Computed values

According to HSE12s, CuSn2GaO4 [C2/m] (+1% uniaxial strain along [001]) has a theoretical band gap of 1.9 eV.
According to MACE-MPA-0 (machine-learned potential), PdInSb [No. 69] (remark: without LO-TO splitting) has a maximum zone-center phonon frequency (no LO-TO splitting) of 151 cm-1.
According to HISS, Zr$_3$SnO [No. 221] has a volume per atom of 18 Å³ per atom.
At the DFT (r2SCAN) level, TaPd2In [P4/mmm] shows a mass density of 12.60 g/cm³, an average distance from each atom to its closest neighbor of 2.825 Å, an a-axis lattice constant of 2.953 Å, a lattice parameter c of 7.687 Å and a mean bond length between the In site and its 12 nearest neighbours of 2.894 Å.
At the PBE0+SOC level, Ca$_2$ThS$_4$ [No. 65] (-1.5% uniaxial strain along [001]) shows a theoretical min. direct gap of 4.148 eV.
According to DFT (r2SCAN), CdMg$_3$Se$_3$Te [No. 160] (remark: without LO-TO splitting) has a maximum zone-center phonon frequency (no LO-TO splitting) of 297 cm-1.
At the r2SCAN+rVV10 level, TaGaSeCl$_4$ [No. 5] (-2% uniaxial strain along [100]) shows an E$_{strain}$ of 0.727 meV/atom and a uniaxial stress (+ tensile, − compressive) of -0.439 GPa.
According to hybrid DFT (HSE06), WFeCoSi [No. 216] has a lowest optical phonon frequency at Γ (imaginary shown as negative) of 186.8 cm-1.
At the optB88-vdW level, PdPbF$_6$ [No. 148] shows an electron band mass of 1.53 m_e.
At the hybrid DFT (HSE06) level, NaAg$_4$Br$_5$ [No. 139] shows an a-axis lattice constant of 4.143 Å, a lattice parameter c of 29.25 Å, a mass density of 5.649 g/cm³, an average distance from each atom to its closest neighbor of 2.905 Å, a shortest center-to-vertex distance in the Ag coordination polyhedron of 2.890 Å and a distance from Ag to its farthest first-shell neighbor of 2.937 Å.
According to hybrid DFT (HSE06), AgCuCdSiS$_4$ [No. 82] has a volume per atom of 21 Å³ per atom.
At the DFT (r2SCAN) level, Sr2MgCu [Cmmm] shows an a-axis lattice constant of 5.450 Å, a cell parameter along the b axis of 5.442 Å, a lattice parameter c of 8.423 Å, a mass density of 3.497 g/cm³, an average distance from each atom to its closest neighbor of 3.361 Å and an average distance between Cu and its 8 nearest neighbours of 3.275 Å.